| Crystal | Method | Remark | Result |
|---|---|---|---|
| protonolysis reaction MoF5 + (CH3)2NNH2 → Mo(CH3N(CH3)NH)F4 + HF in the gas phase | ωB97M-V//ωB97X-D3(BJ) | this method missed its lab check on activation energies; the saddle lies below the separated products | activation enthalpy at 298 K (from separated reactants, doublet path) -67.7 kJ/mol |
| gas-phase protolysis Ni(CH2CHCH2)Cp + CH3CH2OH → Ni(CH2CHCH2)(CH3CH2O) + CpH | PW6B95-D3(BJ)//ωB97X-D3(BJ) | the same calculation in ωB97M-V missed its lab check on activation energies; the saddle lies below the separated products | activation enthalpy at 298 K (from separated reactants, singlet path) 88.2 kJ/mol |
| the gas-phase protolysis BBrF2 + HF → BF3 + HBr | r2SCAN-D4//ωB97X-D3(BJ) | the same calculation in ωB97M-V missed its lab check on activation energies | activation enthalpy at 298 K (from separated reactants, singlet path) 17.9 kJ/mol |
| gas-phase oxidative addition Mo(EtCp)2 + CH4 → MoH(EtCp)2(CH3) | PW6B95-D3(BJ)//ωB97X-D3(BJ) | the same calculation in ωB97M-V missed its lab check on activation energies | activation enthalpy at 298 K (from separated reactants, singlet path) 52.1 kJ/mol |